{"formula": "tetragonal PbTiO3(001) film (space group P4mm) between two short-circuited RuO2-terminated SrRuO3(001) electrodes", "case": "17 cation planes thick, ending in PbO, cubic perovskite SrRuO3 strained to fit the film, abrupt single-domain model, with Ba in place of all the outermost cations at its top interface, polarized away from the top interface, at the interface that the polarization points away from", "xc": "r2SCAN+rVV10", "remark": "not checked against measurements", "N_contacts/A for Ba(film)–Ru(electrode) [per nm²]": 26.6, "length of the shortest contact between barium in the film and ruthenium in the electrode [Å]": 3.50, "interatomic distance averaged over Ba(film)···Ru(electrode) contacts [Å]": 3.50, "N_contacts/A for Ba(film)–Sr(electrode) [per nm²]": 6.6, "length of the shortest contact between barium in the film and strontium in the electrode [Å]": 4.20, "interatomic distance averaged over Ba(film)···Sr(electrode) contacts [Å]": 4.20}